First-principles data

| Compound | Case | Functional | Remark | Interatomic distance across the newly formed O–Al bond in the relaxed product [Å] |
|---|---|---|---|---|
| amorphous Al2O3 with 7.2 OH per nm² | reaction C2H3O2* + H2O → AcOH + OH* at a full inhibitor layer of acetic acid (bound by AcOH + OH* → C2H3O2* + H2O; 5.4 per nm²), 1.11 nm² cell | r²SCAN+rVV10 | one patch of a glass that a learned potential made; the slab has a lower form | 1.74 |